[HSE06] In2LaPt (Cmcm): density of states within about 0.2 eV of the Fermi level = 0.464 states/eV per atom
[r²SCAN] SrTlO3 (Pm-3m): density of states within about 0.2 eV of the Fermi level = 0.209 states/eV per atom, shear modulus (Hill average) = 51.45 GPa, Young's modulus (Hill average) = 134.7 GPa, elastic constant C11 = 221.8 GPa, elastic constant C12 = 65.24 GPa, elastic constant C44 = 38.59 GPa